First-principles data

Q: What does PBEsol on HSE06 geometries give for Ni on C's site in C (Fd-3m) (charge +1, spin 1/2, about C2v symmetry, nucleus: C with 4 C at 1.52 to 1.55 Å, 3.91 Å from the atom with the most spin, mean of 2 alike)?
A: The ¹³C isotropic hyperfine parameter a$_{iso}$ is 21.1 MHz, the dipolar ¹³C hyperfine coupling constant T (A∥ = a$_{iso}$ + 2T) is 3.88 MHz and the local spin population from Voronoi analysis is 0.029 electrons.

Task: estimate the PBEsol on HSE06 geometries result for C on Si's site next to N on C's site in 3C-SiC (F-43m) (3C polytype, charge 0, spin 1/2, about C3v symmetry, nucleus: C with 4 Si at 1.88 to 1.89 Å, 4.39 Å from the atom with the most spin, mean of 3 alike).
Answer: ¹³C isotropic hyperfine parameter a$_{iso}$ 27.6 MHz, dipolar ¹³C hyperfine coupling constant T (A∥ = a$_{iso}$ + 2T) 0.58 MHz and local spin population from Voronoi analysis 0.010 electrons